Computed values

TM run on Ir4NiCu intermetallic [P3m1] (remark: doubtful: the cell isn't fully relaxed) finished: D(E) averaged from about 0.2 eV below to about 0.2 eV above E_F = 1.331 states/eV per atom
GGA-PBEsol run on B20 CrGe [P213], +0.75% uniaxial strain along [111] finished: D(E) averaged from about 0.2 eV below to about 0.2 eV above E_F = 0.973 states/eV per atom, spin polarisation near the Fermi level = 29.23 %, max. atomic spin moment m_s = 0.790 Bohr magnetons, elastic strain energy = 0.576 meV/atom, uniaxial normal stress (compression negative) = 1.892 GPa
HSE run on TiCo4Pt intermetallic [F-43m], biaxially strained by -1.5% in the (111) plane, cell otherwise fixed finished: D(E) averaged from about 0.2 eV below to about 0.2 eV above E_F = 0.387 states/eV per atom, spin polarisation near the Fermi level = 15.34 %, max. atomic spin moment m_s = 2.055 Bohr magnetons
GGA-PBEsol run on Zr2BiSb3 (zirconium bismuth antimonide) [Fmm2] finished: D(E) averaged from about 0.2 eV below to about 0.2 eV above E_F = 0.228 states/eV per atom